Simulation summary

crystal, space group, system, theory, calculated band gap [eV], experimental value
tetragonal Ag2AlBSe4(100) surface, I-4, 8.6 Å thick film, mBEEF, 1.3, -
rhombohedral CaSb(11-20) surface, R3m, 4.8 Å thick film, DFT-HSE06, 1.0, -
ZrCuGa, Pnma, "(010) surface, 4.1 Å film", DFT-PBEsol, 0.0, -
hexagonal Ti4Ir3, P63/m, -, DFT-r2SCAN, 0.0, -
La2SeSO2, Cmc21, -, HSE06@PBE, 1.7, -
cubic Co2GaGe(110) surface, Fm-3m, 8.1 Å thick film, HSE12s, 0.0, -
IrSb, P63/mmc, "(11-20) surface, 10.0 Å film", DFT-HSE06, 0.0, -
cubic LaAgZn2(110) surface, Fm-3m, 7.2 Å thick film, r2SCAN+SOC, 0.0, -
tetragonal Sc5CoAg4(101) surface, P4/mmm, 9.6 Å thick film, DFT-r2SCAN, 0.0, -
rhombohedral magnesium orthovanadate(0001) surface, R-3m, 4.6 Å thick film, MS2, 0.6, "bulk Mg3V2O8 (Cmce): optical gap = 3.85 eV (fundamental absorption boundary, optical absorption)"
TaVB3, Cmcm, "(001) surface, 6.1 Å film", DFT-r2SCAN, 0.0, -
MgRh2Zn2, -, "(100)-oriented film, approximately 14 Å thick, indexed in the ordered unit cell, with In on the outermost Zn sites", vdW-DF3-opt1, 0.0, -
orthorhombic YWN3(100) surface, Ama2, 5.6 Å thick film, DFT-r2SCAN, 1.9, -
orthorhombic Ta3V2Re6Si, Cmmm, -, DFT-PBEsol, 0.0, -
orthorhombic Pt3Sb2(110) surface, Ibam, 22.3 Å thick film, MVS, 0.0, -
tetragonal MgHgZn2Te4, I-42m, -, GW (G0W0@r2SCAN), 2.1, -
tetragonal Rh4Cu(110) surface, I4/m, 12.6 Å thick film, DFT-r2SCAN, 0.0, -
SnGe4C, Cm, -, DFT-HSE06, 0.0, -
tetragonal Ta5W(110) surface, P4/mmm, 4.6 Å thick film, r2SCAN+SOC, 0.0, -
monoclinic Hf5In2(100) surface, C2/m, 12.6 Å thick film, DFT-r2SCAN, 0.0, -
monoclinic NbVC(010) surface, C2/m, 6.0 Å thick film, DFT-r2SCAN, 0.0, -
Ag12Sn3Sb, Fmm2, -, DFT-r2SCAN, 0.0, -
tetragonal dicobalt boride(100) surface, I4/mcm, 4.9 Å thick film, PBEsol+DMFT, 0.0, "bulk Co2B (I4/mcm): band gap = 0 eV (a metal, no gap)"
tetragonal BaCuAlSi2(100) surface, I-4m2, 4.3 Å thick film, DFT-HSE06, 0.0, -